Calculated properties

- Ni2Ge (space group P63/mmc), Fe incorporated on the Ge sublattice, 1 in 12: DFT-r2SCAN a 3.982 Å, unit-cell parameter c 5.016 Å, ⟨d_NN⟩ (dopant site, 11-fold coordination) 2.514 Å, relative change in volume per atom -0.198 %
- delta′-NbN: DFT-r2SCAN a 2.970 Å, unit-cell parameter c 5.580 Å [measured: a = 2.968, c = 5.549 Å (δ', anti-NiAs type, 298 K)]
- Cr3Si-type Nb3Al, Cd incorporated on the Nb sublattice, 1 in 24: DFT-r2SCAN a 5.192 Å, ⟨d_NN⟩ (dopant site, 14-fold coordination) 3.065 Å, relative change in volume per atom 0.507 %
- YAuBi2 (space group C2/m), Pt incorporated on the Au sublattice, 1 in 8: DFT-PBEsol a 6.560 Å, b-axis lattice constant 6.558 Å, unit-cell parameter c 9.954 Å, ⟨d_NN⟩ (dopant site, 12-fold coordination) 3.111 Å, relative change in volume per atom -0.288 %
- Cr3Si-type Nb3Si, Pd incorporated on the Si sublattice, 1 in 8: DFT-r2SCAN a 5.110 Å, ⟨d_NN⟩ (dopant site, 12-fold coordination) 2.908 Å, relative change in volume per atom 0.731 %
- ZrIn6 (space group Fm-3m): DFT-r2SCAN a 8.895 Å
- ScGa2AlO6 (space group C2/c): DFT-r2SCAN a 9.391 Å, b-axis lattice constant 8.886 Å, unit-cell parameter c 5.203 Å, conventional-cell β 98.39 degrees
- HfTa3C2 (space group P-3m1), Na incorporated on the Hf sublattice, 25% Na: DFT-r2SCAN a 6.297 Å, unit-cell parameter c 5.033 Å, ⟨d_NN⟩ (dopant site, 3-fold coordination) 2.378 Å, relative change in volume per atom 0.220 %
- ordered In0.2Ga0.8N (space group Cm), Si incorporated on the Ga sublattice (site 3 of 4), 1 in 12: DFT-r2SCAN a 10.77 Å, b-axis lattice constant 3.234 Å, unit-cell parameter c 7.957 Å, ⟨d_NN⟩ (dopant site, 4-fold coordination) 1.783 Å, relative change in volume per atom -0.503 %
- Sc3Ge2 (space group R-3): DFT-r2SCAN a 8.046 Å, unit-cell parameter c 16.79 Å
- Ca2AgGa3Ge4 (space group C222), Sn incorporated on the Ga sublattice (4-fold site), 1 in 9: DFT-PBEsol (remark: doubtful: the k-mesh, or the interpolation on it, may be too coarse) a 6.307 Å, b-axis lattice constant 6.606 Å, unit-cell parameter c 9.991 Å
- Zn4STe3 (space group R3m), I substituting for Te (site 2 of 3), 1 in 12: DFT-r2SCAN a 4.230 Å, unit-cell parameter c 41.33 Å, ⟨d_NN⟩ (dopant site, 4-fold coordination) 2.872 Å, relative change in volume per atom 1.612 %
- GdLa3O (space group Cmmm), Lu incorporated on the Gd sublattice, 1 in 6: DFT-PBEsol a 7.186 Å, b-axis lattice constant 7.195 Å, unit-cell parameter c 5.077 Å, ⟨d_NN⟩ (dopant site, 12-fold coordination) 3.587 Å, relative change in volume per atom -0.065 %
- Zr5S2Se8 (space group P-1), Bi substituting for S, 1 in 4: r2SCAN+D3(BJ) a 3.760 Å, b-axis lattice constant 7.245 Å, unit-cell parameter c 14.47 Å, ⟨d_NN⟩ (dopant site, 3-fold coordination) 3.017 Å, relative change in volume per atom 1.140 %
- 2H-WTe2, Sn incorporated on the Te sublattice, 1 in 16: r2SCAN+rVV10 a 3.515 Å, unit-cell parameter c 14.32 Å, ⟨d_NN⟩ (dopant site, 3-fold coordination) 2.893 Å, relative change in volume per atom -0.539 %
- CsMg4PAs2 (space group P4/mmm), Sn incorporated on the P sublattice, 1 in 4: DFT-r2SCAN a 4.475 Å, unit-cell parameter c 10.79 Å, ⟨d_NN⟩ (dopant site, 8-fold coordination) 2.863 Å, relative change in volume per atom 2.490 %